[r²SCAN+SOC] MgPd₆Ga₈ (R-3), (0001) surface, film 10.3 angstroms in thickness: E_vac − E_F = 4.52 eV
[r²SCAN+D3(BJ)] HfTiPt2Se8 (C2), sheet, 1 layer (remark: doubtful: the result may have an error that comes from the set-up or the analysis): electron affinity (EA) = 4.75 eV
[HSE06 hybrid DFT] magnesium cyanamide (R-3m), Cd incorporated on the Mg sublattice (Cd_Mg), 1 out of 8: calculated largest E_g near the Fermi energy = 4.400 eV, calculated gap between the highest occupied and lowest unoccupied levels = 4.400 eV
[r²SCAN+D3(BJ)-ATM] HfPt₂S₆ (R-3), 2D sheet, 2 ML: VBM depth below vacuum = 6.39 eV
[HSEsol] W₂IrRh (I4/mmm), (100) surface, film 7.7 angstroms in thickness: calculated E_gap = 0.00 eV
[r2SCAN meta-GGA] AuAg₄In₇ (Amm2), neutral Au on the In site (Au_In) (10-fold site), 24-atom supercell, elemental reference states: E_f = -0.07 eV
[r2SCAN meta-GGA] Ag₇Al₃ (Pm): lattice parameter along the a axis = 4.043 Å, cell parameter along the b axis = 4.052 Å, unit-cell edge length c = 10.35 Å
[evGW0@PBEsol] Bi2STeI2 (Pm), sheet, 1 layer: calculated E_gap = 2.75 eV
[DFT (PBEsol)] VRu, (110) film, about 8 Å thick, with Mn for the outermost Ru (remark: doubtful): D(E) averaged from about 0.2 eV below to about 0.2 eV above E_F = 0.882 states/eV per atom, spin polarization around the Fermi energy = -17.54 %, maximum local spin moment = 0.993 Bohr magnetons
[HSE06 hybrid DFT] Zn₃Al (P4/mmm), (110) surface, film 11.8 angstroms in thickness: D(E) averaged from about 0.2 eV below to about 0.2 eV above E_F = 0.276 states/eV per atom
[AM05] WPt₃ (Pmmn), (001) surface, film 9.7 angstroms in thickness: E_vac − E_F = 5.25 eV
[MVS] MgBi2O6 (P42/mnm), (001) surface, 19.6 Å film: electron affinity (EA) = 6.04 eV
[MACE-MPA-0 (machine-learned potential)] CoPt₄Cu₇ (P2/m): atomic volume = 13.3 Å^3/atom
[rev-vdW-DF2] tellurium dioxide (Pmc2₁): 50th-percentile optical transition energy = 5.707 eV
[DFT (PBEsol)] Cu₂Al (Cmcm), (001) surface, film 10.6 angstroms in thickness: E_vac − E_F = 4.77 eV
[AM05] PbS2 (Pa-3), In substituting for Pb, 1 in 16 (remark: doubtful: it includes the strain energy of another functional's geometry): substitution energy E_sub = 0.41 eV